crystal & space group & system & theory & result \\
\hline
InAl$_{3}$Ga$_{2}$PAs$_{5}$ & Cm, monoclinic & - & PET-OMat-S (machine-learned potential) & formation energy per atom -0.39 eV per atom \\
GeSi$_{8}$C & Imm2, orthorhombic & Si-site P (site 5 of 8), sublattice concentration 1/40 & GFN1-xTB (tight binding) & electronic density of states near the Fermi level (within about 0.4 eV) 0.168 states/eV per atom \\
Ti4Ge2AlPb & P2/m & - & AM05 & electronic density of states near the Fermi level (within about 0.4 eV) 0.584 states/eV per atom \\
PdAuIn$_{2}$ & P$\bar{3}$m1, trigonal & - & r2SCAN+SOC & electronic density of states near the Fermi level (within about 0.2 eV) 0.401 states/eV per atom; average v$_{F}$ 9.315 10⁵ m/s \\